## rhombohedral dititanium nitride (R-3m)
PET-OMat-S (machine-learned potential) results
remark: without LO-TO splitting
highest phonon wavenumber at q = 0 (without LO–TO splitting): 608 cm⁻¹

## PNO (P-4)
HSE06+BSE results
binding energy E_bind of the lowest momentum-direct exciton: 0.700 eV
real part of the complex refractive index at 589 nm with excitonic effects: 1.855

## hexagonal Ti2CuAg3 (P-6m2), +1.5% biaxial strain in (11-20), no Poisson relaxation
HSE results
density of states N(E) averaged over approximately EF ± 0.2 eV: 0.585 states/eV per atom
strain-induced change in total energy: 5.832 meV/atom
mean in-plane stress (negative in compression): 3.652 GPa

## Ti2NbAl3 (P-6m2)
GGA-PBEsol results
out-of-plane (c-axis) ρλ product: 22.92 10⁻¹⁶ Ω m²

## tetragonal B5N4Sb (I-4)
r²SCAN results
effective mass of electrons: 0.36 m₀

## AlIn3Si2S2 (C2)
mBEEF results
volume per atom: 26 Å³/atom

## trigonal ZrTiSnS6 (P3m1), uniaxial [11-20] strain of -1%
rVV10 results
remark: doubtful: the cells may differ in a second way, such as a distortion that only some of them made, so their differences needn't come from the stated change
strain-induced change in total energy: 0.607 meV/atom

## Li6YLuAs4 (C2/m), +3% biaxial strain in the (100) plane
PET-OMat-S (machine-learned potential) results
lowest Γ-point phonon frequency excluding acoustic modes (imaginary reported as negative): 74.13 cm⁻¹

## hexagonal CuIn (P6_3/mmc), uniaxial [1-100] strain of -3%
GGA-PBEsol results
density of states N(E) averaged over approximately EF ± 0.2 eV: 0.427 states/eV per atom
mean magnitude of the group velocity on the Fermi surface: 10.26 10⁵ m/s
strain-induced change in total energy: 2.428 meV/atom
axial stress under uniaxial loading (tensile positive): -1.221 GPa

## AlGa3Se6 (P1), on the lattice of AlGa3S6
HSE results
remark: without LO-TO splitting
highest phonon wavenumber at q = 0 (without LO–TO splitting): 431 cm⁻¹

## WRuNi2 (I4/mmm)
GGA-PBEsol results
density of states N(E) averaged over approximately EF ± 0.2 eV: 1.087 states/eV per atom
mean magnitude of the group velocity on the Fermi surface: 2.461 10⁵ m/s
shear modulus (VRH average): 124.5 GPa
E_Hill: 326.9 GPa
elastic tensor component C11: 407.8 GPa
elastic tensor component C12: 273.1 GPa

## rhombohedral LiICl2 (R-3m)
r²SCAN results
remark: doubtful: it relaxed to a cell whose proportions differ from the given one's by over 8%
ΔEf: -0.9 eV/atom